According to r²SCAN+U, Cs2RbCrO4 [P2_1] (species: H2O) has an energy release (−ΔE) on reactive uptake of H2O of 1.28 eV per molecule and a first-step H2O uptake by mass of 1.8 %. At the DFT (r2SCAN) level, La2Mn3O9 [P-3m1] (species: H2O) shows an energy release (−ΔE) on reactive uptake of H2O of 0.80 eV per molecule and a first-step H2O uptake by mass of 9.2 %. At the DFT (r2SCAN) level, copper(I) perrhenate [I-4] (species: H2O) shows an energy release (−ΔE) on reactive uptake of H2O of 0.68 eV per molecule and a first-step H2O uptake by mass of 11.5 %. According to DFT (r2SCAN), LiBa2OsO6 [Fm-3m] (species: H2O, start: crystal) has an energy release (−ΔE) on reactive uptake of H2O of 0.64 eV per molecule and a first-step H2O uptake by mass of 0.0 %. At the DFT (r2SCAN) level, CaTa2NbO6 [Immm] (species: H2O) shows an energy release (−ΔE) on reactive uptake of H2O of 2.75 eV per molecule and a first-step H2O uptake by mass of 1.5 %. At the r²SCAN+rVV10 level, CuMnF4 [P-1] (species: H2O) shows an energy release (−ΔE) on reactive uptake of H2O of 0.82 eV per molecule and a first-step H2O uptake by mass of 18.5 %. At the r²SCAN+rVV10 level, LiPb2O2Cl [Cm] (species: H2O) shows an energy release (−ΔE) on reactive uptake of H2O of 1.35 eV per molecule and a first-step H2O uptake by mass of 1.4 %.